Computed values

Crystal; Symmetry; System; Functional; Remark; ⁶³Cu anisotropic hyperfine constant b (A∥ = a + 2b) [MHz]
ZnO (zinc(II) oxide); -; Cu_Zn-S_O, charge 0, spin 1/2, about Cs symmetry, nucleus: Cu with 3 O at 1.91 to 2.12 Å and 1 S at 2.22 Å, part of the defect and with the most spin; DD-PBE0 on HSE06 geometries; "transition-metal guests' couplings missed their lab check; the orbital term is left out, and may be large"; -245
baddeleyite-type hafnia; -; Sr_Hf-Cuᵢ, charge 0, spin 1/2, about C1 symmetry, nucleus: Cu with 4 O at 1.90 to 1.93 Å and 2 Hf at 2.55 Å, part of the defect and with the most spin; r2SCAN on HSE06 geometries; "transition-metal guests' couplings missed their lab check; the orbital term is left out, and may be large"; -223
alpha-aluminum oxide; -; Zn_Al-Cuᵢ, charge +1, spin 1/2, about C1 symmetry, nucleus: Cu with 6 O at 1.95 to 2.09 Å, 1 Zn at 2.18 Å and 1 Al at 2.28 Å, part of the defect and with the most spin; PBEsol on HSE06 geometries; "transition-metal guests' couplings missed their lab check; the orbital term is left out, and may be large"; -219
MgO; Fm-3m; Cu on Mg's site, charge +1, spin 1, about Oh symmetry, nucleus: Cu with 6 O at 2.03 Å, part of the defect and with the most spin; r2SCAN on HSE06 geometries; "transition-metal guests' couplings missed their lab check; the orbital term is left out, and may be large"; 0.00